Simulation summary

When a Ta-for-Ti substitution (Ta_{Ti}) (site 1 of 3) in Ti5Ge (C2/m) (1 in every 30 substituted) is calculated with DFT (r2SCAN), the lattice constant a is 3.943 Å, the lattice constant b is 13.03 Å, the lattice constant c is 3.851 Å, the mean distance from the doped site to its 12 nearest neighbours is 2.869 Å and the change in volume per atom is 0.237 %.
When a two-dimensional crystal of FePd2O6 (P-31m) (2 monolayers) is calculated with rVV10, the calculated band gap is 0.00 eV.
We ran PET-OMAD-S (machine-learned potential) on Y2Pd2Au (P4/mbm) and found that its formation energy is -0.88 eV/atom.
When CoPd2Ni4 (R3m) is calculated with DFT-PBEsol (remark: without LO-TO splitting), the highest zone-center phonon is 292 cm-1.